amorphous InGaZnO4 quenched at 3 K/ps, Zn atom (neighbours O at 1.95, 1.97 and 2.03 Å; H at 1.61 Å; nearest metal Zn at 2.80 Å; 1.61 Å from the defect) at interstitial H (charge -1; as H on metal; nearest metals Zn at 1.6 Å, Zn at 1.9 Å, In at 2.5 Å, Zn at 2.7 Å and In at 2.8 Å) by LAK ΔSCF on r2SCAN geometries (remark: not checked against measurements; a learned potential made the glass; usually not the lowest form at this charge; includes a lasting rearrangement of the glass; without the cell's charged background, about 0.2 eV higher per unit of positive charge) → XPS chemical shift ΔE_b of the Zn 2p level relative to its mean in the defect-free film -0.14 eV